Simulation summary

According to r2SCAN+rVV10, S4N2 [P42nm] has a hole polaron level above the VBM of 0.44 eV and a self-trapping energy EST of a hole of 0.16 eV.